- Au$_4$Ag$_2$Pt$_9$ (space group P$\bar{1}$): PBEsol energy of formation 0.01 eV per atom
- orthorhombic AlYO$_3$: MACE-MPA-0 (machine-learned potential) energy of formation -3.46 eV per atom [measured: formation enthalpy -1813.4 kJ/mol (perovskite, 298 K)]